Calculated properties

amorphous In-Ga-Zn oxide (In:Ga:Zn = 5:1:6), In atom (bonded to 5 O; to 6 O without the defect; 2.45 Å from the defect) at an O vacancy (charge +2; the missing O was bonded to 2 In and 1 Zn; nearest metals Zn at 2.1 Å, In at 2.4 Å, In at 2.4 Å, Zn at 3.0 Å and In at 3.3 Å) by r²SCAN (remark: such values missed their lab check, which had only other elements; a learned potential made the glass; includes a lasting rearrangement of the glass) => quadrupole coupling C_Q of ¹¹⁵In 131 MHz, field-gradient asymmetry η 0.40
gaseous HfH3, name: hafnium trihydride by binary-encounter-Bethe (BEB) theory on Hartree-Fock orbitals with an ωB97M-V threshold (remark: not checked against measurements; Hartree-Fock's electronic state may differ from DFT's) => total electron-impact ionization cross section at 50 eV 6.66 Å², total electron-impact ionization cross section at 70 eV 6.59 Å², total electron-impact ionization cross section at 100 eV 6.09 Å², total electron-impact ionization cross section at 200 eV 4.54 Å², total electron-impact ionization cross section at 500 eV 2.56 Å², total electron-impact ionization cross section at 1000 eV 1.53 Å²
the reaction CH3NH2* → CH2NH2* + H* on Ni(111) by RPBE//rev-vdW-DF2 (remark: not checked against measurements) => reaction energy (each species adsorbed separately) 0.38 eV
fourth transition state in the aqueous cleavage of the Ge-O bond of GeF3-OGe(OH)3 (a cluster model of GeO2) by H2O2 (keeping its O-O bond), 3 further explicit waters, etchant at 1 mol/L, associative path; at this point: H transfer by B3LYP-D4/C-PCM => Ge-O distance (bond to the leaving group) 1.901 Å, magnitude of the imaginary frequency 329 cm-1
copper in #225, interstitial O paired with Ni substituting for Cu, 108-site supercell by RPBE on rescaled r2SCAN geometries (remark: not checked against measurements; only an order of magnitude, with no vibrational entropy) => log10 of the equilibrium pairing constant (the pairs' concentration over the product of the lone atoms', all per host atom, in dilute solution at 100 °C) 1.5, log10 of the equilibrium pairing constant (the pairs' concentration over the product of the lone atoms', all per host atom, in dilute solution at 400 °C) 1.2
Ga₀.₇₅Sc₀.₂₅N (wurtzite), In content 12.5% of cation sites, stress-free, one quasi-random Ga30Sc12In6N48 cell by HSE06 on r2SCAN+rVV10 geometries (remark: this method missed its lab check) => calculated band gap (counting any defect levels) 3.21 eV
regular Si-Si bond with added NH near the interface of nitrided SiO2 on Si(001), 1.2 Å into the Si from interface 1 by r²SCAN (remark: one site in one model; a metastable level in HSE06; a lower structure may be missing; the same calculation in HSE06 missed its lab check) => transition level above valence band of Si (-1/-2) 0.74 eV
wz-AlN with In on 16.7% of all cation sites, added plane by plane to adjacent (0001) layers, stress-free, Al40In8N48 cell, lowest unconstrained path found for polarization reversal in 48 formula units by GGA-PBEsol (remark: not checked against measurements) => switching barrier 95.2 meV per formula unit
reaction Ta(N(CH3)2)2* → Ta(N(CH3)2)* + N(CH3)2* on N-terminated ε-TaN(10-11) by harmonic transition-state theory on RPBE//rev-vdW-DF2 => log10 of the forward rate constant in s⁻¹ (200 °C) 1.6, log10 of the forward rate constant in s⁻¹ (300 °C) 3.5, log10 of the forward rate constant in s⁻¹ (400 °C) 4.8, log10 of the backward rate constant in s⁻¹ (300 °C, per site at unit coverages) 1.4
amorphous Al₂O₃ surface with an OH density of 7.2 nm⁻², reaction CoCp(CO)2 → Co(C5H5)(CO)* + CO (CoCp(CO)2 = dicarbonyl(cyclopentadienyl)cobalt), 1.11 nm² cell by HSE06-D3(BJ)//r2SCAN+rVV10 (remark: r2SCAN+rVV10 missed its lab check on barriers; its electronic state is in doubt; one patch of a glass that a learned potential made; the slab has a lower form) => transition-state energy (relative to the separated reactants) 0.45 eV
wurtzite-phase Al₀.₆₇Sc₀.₃₃N(0001) layer between two iridium (110) contacts held at the same potential, 8 cation planes thick, ordered alloy with zigzag chains of the rarer cation, fcc Ir strained to fit the film, abrupt single-domain model by RPBE on r2SCAN+rVV10 geometries (remark: the same calculation in HSE06 missed its lab check) => electron barrier (interface that the polarization points away from) 1.60 eV, electron barrier (interface that the polarization points toward) 1.00 eV, hole barrier (interface that the polarization points away from) 1.20 eV, hole barrier (interface that the polarization points toward) 1.79 eV
Ge in Fd-3m, Sn on Ge's site at the extrinsic stacking fault on (111), charge 0 by r2SCAN (VASP) => Bader charge of Sn (on the site nearest the fault plane) 0.3 e, shortest Sn-Ge distance (on the site nearest the fault plane) 2.586 Å, displacement of Sn off its site (on the site nearest the fault plane) 0.00 Å, Bader charge of Sn (far from the fault) 0.3 e, shortest Sn-Ge distance (far from the fault) 2.591 Å, displacement of Sn off its site (far from the fault) 0.00 Å
bare Ag(111), ordered monolayer of the thiol C10H5F17S (R-SH → RS* + ½ H2, R = 1H,1H,2H,2H-perfluorodecyl), 3.47 molecules per nm², 1 per cell by r2SCAN+rVV10 on rev-vdW-DF2 geometries (remark: this kind of calculation missed its lab check; without the metal adatoms that real thiolates bind; such changes were mostly too negative) => change in work function on coating 1.11 eV
the gas-phase reaction SiMe3(NC4H8) + NH3 → SiMe2(NH2)(NC4H8) + CH4, NC4H8: pyrrolidino by PBE0-D3(BJ) => magnitude of the transition state's imaginary frequency 820 cm-1, N-H distance in the transition state (breaking bond) 1.123 Å, Si-C distance in the transition state (breaking bond) 2.460 Å, C-H distance in the transition state (forming bond) 1.616 Å, Si-N distance in the transition state (forming bond) 1.916 Å
(100) silicon with a 2×1 dimer reconstruction and every dimer atom singly Cl-terminated, etch step (*Si)2(*SiCl)SiCl + HF(g) → (*Si)2(*SiCl)SiF + HCl(g) (HF replacing Cl), 1.18 nm² cell by RPBE//r2SCAN+rVV10 (remark: r2SCAN+rVV10 missed its lab check on barriers) => activation barrier (from the adsorbed state) 1.23 eV, transition-state energy (relative to the separated reactants) 1.25 eV, reverse barrier (from the adsorbed products) 1.53 eV
amorphous In-Ga-Zn oxide (In:Ga:Zn = 5:1:3), O atom (bonded to 2 In, 1 Ga and 1 Zn; 2.78 Å from the defect) at interstitial H (charge -1; as H on metal; nearest metals In at 1.9 Å, In at 2.1 Å, Ga at 2.2 Å, Zn at 3.0 Å and Zn at 3.1 Å) by LAK on r2SCAN geometries (remark: such values missed their lab check; a learned potential made the glass; usually not the lowest form at this charge) => quadrupole coupling C_Q of ¹⁷O 2.12 MHz
B19 Mg₀.₅Cd₀.₅, r2SCAN structure, axes b < a < c by r2SCAN with spin–orbit coupling + Boltzmann transport with a constant mean free path (remark: the same calculation in r2SCAN missed its lab check) => apparent carrier density from the size of the mean Hall coefficient at 295 K 3.31 ×10²² cm⁻³, Hall mobility at 295 K per nm of mean free path 1.44 cm²/(V s)
gas-phase reaction MoO2Br2 + Si(OH)2(OSiH3)2 → MoO2(OSi(OH)(OSiH3)2)Br + HBr, second reactant: a molecular model of a geminal silanol; surface modeled: silica by ωB97M-V//ωB97X-D3(BJ) (remark: another of the model's groups binds in the highest saddle, which may lie too low) => Eckart tunneling factor at the highest transition state (100 °C) 1.3, Eckart tunneling factor at the highest transition state (200 °C) 1.2, Eckart tunneling factor at the highest transition state (300 °C) 1.1, Eckart tunneling factor at the highest transition state (400 °C) 1.1
WO3 in P21/c, interstitial B by HSE (remark: a lower state may be missing; a less sure level; not converged with the cell's size; this method missed its lab check on levels) => zero phonon line (hole capture at charge +2) 2.23 eV, relaxation energy (hole capture at charge +2) 0.56 eV, emission peak if radiative (hole capture at charge +2) 1.67 eV, emission width at 300 K (hole capture at charge +2) 0.49 eV
amorphous SiO2 with 4.1 OH per nm², etch step (*O)2SiF2 + HCOOH(g) → (*O)SiF2(OCHO) + *OH (HCOOH breaking the Si-O back bond; once the site has reacted with 1 HF), at the Si that starts bonded to F at 1.57, F at 1.58, O at 1.60 and O at 1.61 Å, whose 1.61 Å bond breaks, 1.45 nm² cell by transition-state theory on HSE06-D3(BJ)//r2SCAN+rVV10 with a CCSD(T) cluster correction (remark: r2SCAN+rVV10 missed its lab check on barriers; one patch of a glass that a learned potential made; one site of one small amorphous model; the surface is metastable, as it has a lower form) => log10 of the rate of crossing the barrier in s⁻¹ (from the gas at 1 Torr, per free site, 25 °C) -4.8, log10 of the rate of crossing the barrier in s⁻¹ (from the gas at 1 Torr, per free site, 250 °C) -2.4, log10 of the rate of crossing the barrier in s⁻¹ (from the gas at 1 Torr, per free site, 600 °C) -0.9, log10 of the rate constant of crossing the barrier in s⁻¹ (from the adsorbed state, 25 °C) -3.7, log10 of the rate constant of crossing the barrier in s⁻¹ (from the adsorbed state, 250 °C) 3.1, log10 of the rate constant of crossing the barrier in s⁻¹ (from the adsorbed state, 600 °C) 6.7
amorphous In-Ga-Zn-O (In:Ga:Zn = 1:1:4), O atom (bonded to 2 In and 1 Zn; to 3 In and 1 Zn without the defect; 3.18 Å from the defect) at an O vacancy holding two H (charge 0; as two H on metals; the missing O was bonded to 4 Zn; nearest metals Zn at 1.9 Å, Zn at 2.0 Å, Zn at 2.1 Å, Zn at 2.1 Å and Zn at 3.7 Å) by r²SCAN (remark: not checked against measurements; a learned potential made the glass; includes a lasting rearrangement of the glass; with the core hole its sign may differ) => initial-state O 1s binding-energy shift (relative to its element's mean in the defect-free film) -0.67 eV, initial-state O 1s binding-energy shift (relative to the same atom without the defect) -0.36 eV
the gas-phase reaction SrBr2 → SrBr + Br by ωB97M(2)//PBE0-D3(BJ) (remark: not checked against measurements) => bond dissociation enthalpy at 298 K 409.0 kJ/mol
a shorted capacitor of tetragonal (P4mm) BaTiO3 (001) between Ru-ended RuAl(001) electrodes, 16 cation planes thick, ending in TiO2 below and BaO above, CsCl-type RuAl strained to fit the film, abrupt single-domain model, at the bottom electrode by TASK on r2SCAN+rVV10 geometries (remark: the same calculation in r2SCAN+rVV10 missed its lab check; the electrode is strained by up to 5.9%; carriers spilled into the film in r2SCAN+rVV10, so barriers and fields reflect a pinned band edge, not the interface; includes any change in the interface's bonding) => change in the electron barrier on polarization switching (pointing away from the electrode minus toward it) 0.74 eV
H₃PO₄-induced splitting of the Si–N bond in a water-solvated silicon nitride cluster (Si(NH₂)₃-N(SiH₃)₂), 3 further explicit waters, etchant at 1 mol/L, associative path by B3LYP-D4/C-PCM (remark: this method missed its lab check; probably overstates the barrier, as another protonated group would leave first; ωB97M-V's Si-N barriers are far below those from measured etch rates) => Gibbs energy rise at 25 °C (between the two points that set ωB97M-V's barrier) 61.3 kJ/mol